According to PBE+D3(BJ), Ge3Si3N8 (space group P-6) (+2% uniaxial strain along [0001]) has a conduction-band effective mass of 0.40 m0.
At the LDA level, K₂TeBr₆ (space group Fm3̄m) (under 2 GPa pressure) shows a conduction-band effective mass of 0.26 m0.
At the PBEsol level, HfZrSi₂O₈ (space group I4̄m2) (-4.5% biaxial strain in (110), no Poisson relaxation) shows a conduction-band effective mass of 1.48 m0.
According to PBEsol, K₃NaTe₂O₆ (space group P3̄) ((0001) in-plane biaxial strain of -3.6%) has a conduction-band effective mass of 1.14 m0.
At the r2SCAN level, HfSiO₄ (space group R3̄m) shows a conduction-band effective mass of 0.87 m0.
At the SCAN level, B₂NP (space group P3m1) shows a conduction-band effective mass of 0.41 m0.
According to PBE, Al₂BN₃ (space group P3m1) (under 8 GPa pressure) (remark: doubtful) has a conduction-band effective mass of 0.56 m0.
According to PBE, Li4ScNbN4 (space group P2/m) (-3% uniaxial strain along [100], other dimensions held) has a conduction-band effective mass of 0.60 m0.
According to PBEsol, MgSiO₃ perovskite (uniaxially strained by -0.75% along [100]) has a conduction-band effective mass of 0.43 m0.
According to PBEsol, Cs₂SnCdI₆ (space group P4/m) ((100) in-plane biaxial strain of +1.5%) (remark: doubtful) has a conduction-band effective mass of 0.37 m0.
At the PW91 level, Na3SbO4 (space group P-43n) (-1% biaxial strain in the (111) plane) shows a conduction-band effective mass of 0.43 m0.
At the r2SCAN level, ScIn₃O₆ (space group Cm) shows a conduction-band effective mass of 0.27 m0.
At the PBEsol level, LaScB2O6 (space group R-3) (+1.5% uniaxial strain along [11-20], other dimensions held) (remark: doubtful) shows a conduction-band effective mass of 3.09 m0.
According to PBEsol, Cs4CdPb3Br12 (space group Im-3m) (+2.4% biaxial strain in the (001) plane, other dimensions held) has a conduction-band effective mass of 0.29 m0.
According to GLLB-SC, Ga₂AlAs₃ (space group P3m1) has a conduction-band effective mass of 0.08 m0.
According to PBE, Na2MnCl4 (space group Pbam) (-3% uniaxial strain along [001]) (remark: doubtful) has a conduction-band effective mass of 2.70 m0.
At the PBE level, YScInN3 (space group P3m1) (+3% shear strain between [11-20] and [1-100]) (remark: doubtful) shows a conduction-band effective mass of 0.47 m0.
According to PBEsol, InAlAs₂ (space group F4̄3m) has a conduction-band effective mass of 0.04 m0.
At the rSCAN level, LaLuAl₂O₆ (space group R32) ((0001) in-plane biaxial strain of -1.2%) shows a conduction-band effective mass of 1.37 m0.
At the LDA level, Ca₂OF₂ (space group Cmmm) (under 3 GPa pressure) shows a conduction-band effective mass of 0.63 m0.
At the AM05 level, Sc2AlN3 (space group Immm) (remark: doubtful) shows a conduction-band effective mass of 0.30 m0.
At the LDA level, Na₂CaH₂Cl₂ (space group P4/mmm) shows a conduction-band effective mass of 0.58 m0.
According to PBEsol, SnZrO3 (space group P4mm) has a conduction-band effective mass of 0.33 m0.
According to GLLB-SC, SiMoN₂F₄ (space group Amm2) (at the lattice parameters of GeMoN₂F₄) (remark: doubtful) has a conduction-band effective mass of 3.07 m0.
According to PBEsol, Ba₃HfTi₂O₉ (space group Amm2) has a conduction-band effective mass of 0.81 m0.
At the AM05 level, Cs2NaBiF6 (space group Fm-3m) shows a conduction-band effective mass of 1.28 m0.
According to vdW-DF-C09, WMo₃S₈ (space group Pmm2) (remark: doubtful) has a conduction-band effective mass of 0.74 m0.
At the PBE level, Na₂Li₂SSe (space group R3m) shows a conduction-band effective mass of 0.30 m0.
At the LDA level, KGaF₄ (space group I4̄m2) shows a conduction-band effective mass of 0.62 m0.
At the PBEsol level, Ca₂TiSnO₆ (space group P4mm) (remark: doubtful) shows a conduction-band effective mass of 0.68 m0.
According to WC, ScInN₂ (space group P4/mmm) has a conduction-band effective mass of 0.11 m0.
At the PBEsol level, AlTaN₂O (space group C2/m) ((001) in-plane biaxial strain of +1.6%) shows a conduction-band effective mass of 0.47 m0.